HSE predicts that interstitial Si near the interface of Si4O5N2 on Si(001) (0.3 Å into amorphous Si4O5N2 from interface 1, bonded to 1 N + 3 Si at charge +2 and to 1 O + 2 Si at charge -2) (remark: one site in one model; one charge is only metastable; includes a wider rearrangement of the stack; a charge may be bound only by the small cell; this method missed its lab check) has a transition level above valence band of Si (0/-1) of 2.60 eV, a transition level below conduction band of Si (0/-1) of -1.47 eV, a transition level above valence band of amorphous Si4O5N2 (0/-1) of 5.08 eV and a transition level below conduction band of amorphous Si4O5N2 (0/-1) of 0.92 eV.
r²SCAN predicts that N on Si's site near the interface of SiO2 on Si(001) (model 2) (3.1 Å into the Si from interface 1) (remark: one site in one model; one charge is only metastable; the same calculation in HSE06 missed its lab check) has a transition level above valence band of Si (+1/0) of -0.28 eV.
HISS gives an O vacancy near the interface of HfO2/SiO2 on Si(001) (1.8 Å into the amorphous HfO2 from interface 3, the second interface of SiO2 with HfO2, at a site bonded to 3 Hf) (remark: one site in one model; the same calculation in HSE06 missed its lab check) a transition level above valence band of Si (+1/0) of 1.38 eV.
TASK gives H_i in the interfacial region of Si3N4 on Si(111) (d = 0.6 Å from interface 1 into a-Si3N4, bonding: 1 N (q = +1), 1 Si (q = -1)) (remark: one site in one model; a metastable level in HSE06; its rebonding leaves an atom further out short of a bond; the same calculation in HSE06 missed its lab check) a transition level above valence band of Si (0/-1) of 0.35 eV.
HISS predicts that H-decorated N_Si near the (001) Si–HfO2 interface (1.8 Å deep in Si, interface 1, top HfO2/Si(001) interface) (remark: one site in one model; a metastable level in HSE06; the passivant doesn't stay bonded at the defect; includes a wider rearrangement of the stack; its depth differs with its charge; the same calculation in HSE06 missed its lab check) has a transition level above valence band of Si (-1/-2) of 0.57 eV.
HISS gives a Si vacancy near the interface of Si2N2O on Si(001) (2.1 Å into the Si from interface 2, at a site bonded to 4 Si) (remark: one site in one model; one charge is only metastable; the same calculation in HSE06 missed its lab check) a transition level above valence band of Si (+2/+1) of -0.11 eV.